(101)-oriented α-cristobalite SiO2 with a single-silanol surface concentration of 4.9 × 10¹⁴ cm⁻², C atom (in C2H6Ga; bonded to 3 H and Ga; one of 2 alike) of the adsorbed product of the step O-H* + GaMe3 → O-GaMe2* + CH4, coverage 0.61 per nm² | PBEsol ΔSCF on r2SCAN+rVV10 geometries (remark: not checked against measurements; the product may have lower forms) | core-level C 1s binding-energy shift (relative to C bonded to 3 H and Ga in gaseous GaMe3): -0.36 eV